r2SCAN with a full core hole run on amorphous indium-gallium oxide (1:2 In:Ga), O atom (neighbours Ga at 1.91 Å (which has 4 O), Ga at 1.91 Å (5 O), In at 2.12 Å (6 O), In at 2.58 Å (6 O)), defect-free, quenched sample 4, 1 eV broadening, energy scale calibrated to ZnO's measured peak (remark: such values missed their lab check; a learned potential made the glass) finished: onset of the O K-edge absorption (where the cross-section reaches 0.25 Mb) = 532.51 eV, centroid of the O K-edge absorption (over 528 to 548 eV) = 538.57 eV, peak energy of the O K-edge absorption (1st of 3 peaks) = 534.4 eV, peak energy of the O K-edge absorption (2nd of 3 peaks) = 537.4 eV, peak energy of the O K-edge absorption (3rd of 3 peaks) = 539.5 eV
LAK with a full core hole on r2SCAN geometries run on a-InGaZnO (In:Ga:Zn = 3:2:1), O atom (neighbours Ga at 1.84 Å (which has 4 O), Zn at 1.89 Å (5 O), In at 2.00 Å (5 O)), defect-free, quenched sample 1, 1 eV broadening, energy scale calibrated to ZnO's measured peak (remark: such values missed their lab check; a learned potential made the glass) finished: onset of the O K-edge absorption (where the cross-section reaches 0.25 Mb) = 532.18 eV, centroid of the O K-edge absorption (over 528 to 548 eV) = 538.71 eV, peak energy of the O K-edge absorption (1st of 4 peaks) = 534.3 eV, peak energy of the O K-edge absorption (2nd of 4 peaks) = 536.8 eV, peak energy of the O K-edge absorption (3rd of 4 peaks) = 542.5 eV, peak energy of the O K-edge absorption (4th of 4 peaks) = 544.4 eV
LAK with a full core hole on r2SCAN geometries run on a-InGaZnO (In:Ga:Zn = 1:3:2), O atom (neighbours Ga at 1.80 Å (which has 4 O), Ga at 1.86 Å (4 O), Zn at 2.05 Å (5 O); 3.01 Å from the defect) at an O vacancy (charge 0; the missing O was bonded to 1 In and 2 Ga; nearest metals Ga at 1.8 Å, In at 1.8 Å, Ga at 2.8 Å, Ga at 3.3 Å and Zn at 3.3 Å), 1 eV broadening, energy scale calibrated to ZnO's measured peak (remark: such values missed their lab check; a learned potential made the glass) finished: onset of the O K-edge absorption (where the cross-section reaches 0.25 Mb) = 531.55 eV, centroid of the O K-edge absorption (over 528 to 548 eV) = 539.14 eV, peak energy of the O K-edge absorption (1st of 4 peaks) = 534.5 eV, peak energy of the O K-edge absorption (2nd of 4 peaks) = 538.4 eV, peak energy of the O K-edge absorption (3rd of 4 peaks) = 540.7 eV, peak energy of the O K-edge absorption (4th of 4 peaks) = 545.7 eV
LAK with a full core hole on r2SCAN geometries run on amorphous indium-zinc oxide (1:5 In:Zn), O atom (of a hydroxyl; neighbours Zn at 1.97 Å (which has 5 O), Zn at 2.03 Å (5 O), Zn at 2.10 Å (5 O); H at 0.969 Å; 0.97 Å from the defect) at interstitial H (charge +1; as a hydroxyl; nearest metals Zn at 2.4 Å, Zn at 2.5 Å, Zn at 2.6 Å, Zn at 2.6 Å and Zn at 2.7 Å), 1 eV broadening, energy scale calibrated to ZnO's measured peak (remark: such values missed their lab check; a learned potential made the glass; includes a lasting rearrangement of the glass) finished: onset of the O K-edge absorption (where the cross-section reaches 0.25 Mb) = 533.41 eV, centroid of the O K-edge absorption (over 528 to 548 eV) = 539.61 eV, peak energy of the O K-edge absorption (1st of 2 peaks) = 536.6 eV, peak energy of the O K-edge absorption (2nd of 2 peaks) = 538.7 eV
r2SCAN with a full core hole run on a-InGaZnO (In:Ga:Zn = 3:1:1), O atom (neighbours Zn at 2.02 Å (which has 5 O), In at 2.18 Å (6 O), In at 2.25 Å (6 O), In at 2.25 Å (6 O)), defect-free, quenched sample 7, 1 eV broadening, energy scale calibrated to ZnO's measured peak (remark: such values missed their lab check; a learned potential made the glass) finished: onset of the O K-edge absorption (where the cross-section reaches 0.25 Mb) = 531.86 eV, centroid of the O K-edge absorption (over 528 to 548 eV) = 537.96 eV, peak energy of the O K-edge absorption (1st of 2 peaks) = 533.5 eV, peak energy of the O K-edge absorption (2nd of 2 peaks) = 539.0 eV
r2SCAN with half a core hole run on amorphous indium-gallium oxide (3:1 In:Ga), O atom (neighbours Ga at 1.81 Å (which has 4 O), In at 2.09 Å (5 O), In at 2.13 Å (6 O)), defect-free, quenched sample 5, 1 eV broadening, energy scale calibrated to ZnO's measured peak (remark: such values missed their lab check; a learned potential made the glass) finished: onset of the O K-edge absorption (where the cross-section reaches 0.25 Mb) = 532.15 eV, centroid of the O K-edge absorption (over 528 to 548 eV) = 538.76 eV, peak energy of the O K-edge absorption (1st of 2 peaks) = 535.0 eV, peak energy of the O K-edge absorption (2nd of 2 peaks) = 538.0 eV
r2SCAN with a full core hole run on amorphous indium-gallium oxide (1:5 In:Ga), O atom (neighbours Ga at 1.82 Å (which has 5 O), Ga at 2.07 Å (6 O), In at 2.08 Å (5 O)), defect-free, quenched sample 1, 1 eV broadening, energy scale calibrated to ZnO's measured peak (remark: such values missed their lab check; a learned potential made the glass) finished: onset of the O K-edge absorption (where the cross-section reaches 0.25 Mb) = 531.80 eV, centroid of the O K-edge absorption (over 528 to 548 eV) = 538.45 eV, peak energy of the O K-edge absorption (1st of 2 peaks) = 533.5 eV, peak energy of the O K-edge absorption (2nd of 2 peaks) = 537.6 eV
r2SCAN with a full core hole run on amorphous Ga-Zn oxide (Ga:Zn = 2:1), O atom (of a hydroxyl; neighbours Ga at 1.94 Å (which has 4 O), Zn at 2.11 Å (4 O), Zn at 2.14 Å (4 O); H at 0.974 Å; 0.97 Å from the defect) at interstitial H (charge +1; as a hydroxyl; nearest metals Ga at 2.4 Å, Zn at 2.5 Å, Zn at 2.6 Å, Ga at 2.8 Å and Ga at 3.1 Å), 1 eV broadening, energy scale calibrated to ZnO's measured peak (remark: such values missed their lab check; a learned potential made the glass) finished: onset of the O K-edge absorption (where the cross-section reaches 0.25 Mb) = 534.52 eV, centroid of the O K-edge absorption (over 528 to 548 eV) = 539.22 eV, peak energy of the O K-edge absorption (the only peak) = 537.7 eV